Computed values

FeCo5 (P4/mmm) was studied in PBEsol+SOC, where its D(E) averaged from about 0.2 eV below to about 0.2 eV above EF equals 1.061 states/eV per atom, its max. atomic spin moment ms equals 2.420 μB and its maximum on-site orbital magnetic moment (absolute value) equals 0.074 μB.